Simulation summary

formula & system & theory & remark & base-10 logarithm of the forward reaction rate constant in s⁻¹ at 200 °C & base-10 logarithm of the forward reaction rate constant in s⁻¹ at 300 °C & base-10 logarithm of the forward reaction rate constant in s⁻¹ at 400 °C & log10 of the site-normalized backward rate constant in s⁻¹ at unit coverages, 300 °C \\
\hline
the reaction CH2C(C)C(C)CHCHC* → CH2C(C)CCHCHC* + C* on Ru(0001) & - & harmonic transition-state theory on rev-vdW-DF2 & this method missed its lab check on barriers & -0.6 & 1.8 & 3.5 & 3.9 \\
reaction MoF* → Mo* + F* on Mo(110) precovered with 10.7 F per nm² & 1.12 nm² of surface per periodic cell & harmonic transition-state theory on rev-vdW-DF2 & this method missed its lab check on clean surfaces' barriers; the layer rearranges into a higher form than its reference, and a lower one may exist; the layer has a lower arrangement that the search missed; the saddle has no imaginary mode on a rigid slab & 6.8 & 7.7 & 8.3 & 9.8 \\